DFT results

[r2SCAN meta-GGA] SrAg5Cd (I-4m2), using the SrAg5In cell parameters: electrical resistivity at 300 K = 12 μΩ-cm
[DFT (PBEsol)] K2NaInBr4 (P2/m): atomic volume = 33 Å³/atom
[r2SCAN meta-GGA] Ta3PtB4 (Pmmm): formation enthalpy = -0.7 eV atom⁻¹
[DFT (PBEsol)] tetragonal strontium acetylide, -1.2% (110) biaxial strain: E(ε) − E(0) = 3.598 meV atom⁻¹, average in-plane normal stress (+ tensile, − compressive) = -2.089 GPa
[GW (G₀W₀@HSE06)] RbMg4PAs2 (P4/mmm): computed direct band gap = 2.278 eV
[HSE12s+SOC] dihafnium sulfide (P63/mmc), +2.4% biaxial strain in (10-10), no Poisson relaxation: computed energy band gap = 0.0 eV
[HSEsol+SOC] Sc3Zn2Ga (P-3m1): electronic density of states near the Fermi level (within about 0.2 eV) = 0.500 states/eV per atom
[HSE06+BSE] ZrCl4 (I-42m), at 8 GPa: binding energy E_bind of the lowest momentum-direct exciton = 0.998 eV, lowest dipole-allowed exciton energy = 4.214 eV, n(589 nm) with excitonic effects = 2.168
[DFT-LDA] NaAgS (P63/mmc): wavenumber of the lowest-lying optical phonon at the Brillouin zone centre (negative if imaginary) = 36.20 cm^-1
[r2SCAN meta-GGA] Nb4SeS3 (P-6m2): atomic volume = 16 Å³/atom
[DFT (PBEsol)] LuInS2 (R3m), using the LuInSe2 cell parameters: computed energy band gap = 1.0 eV
[AM05] A15 Mo3Ir: atomic volume = 15 Å³/atom